{"formula": "monoclinic HfO2(-111), initially bare, with 0.8 HF per nm² added", "case": "recoil ejection of Hf from the surface, kick along the outward normal to the Hf atom, which has 6 Hf-O and 1 Hf-F bonds to the surface and lies 1.71 Å below the highest atom, 1.31 nm² cell at 0 K, one trajectory after a recoil of 25.3 eV, the departing fragment being the kicked atoms with any ligands that hung on them, less any that have broken away", "xc": "r2SCAN molecular dynamics", "force pulling the departing fragment back (at 10.3 fs) [eV/Å]": 6.38, "force pulling the departing fragment back (at 20.8 fs) [eV/Å]": 7.98, "force pulling the departing fragment back (at 32.8 fs) [eV/Å]": 8.16, "force pulling the departing fragment back (at 44.8 fs) [eV/Å]": 8.92, "force pulling the departing fragment back (at 61.3 fs) [eV/Å]": 8.53, "force pulling the departing fragment back (at 81.92 fs) [eV/Å]": 6.28}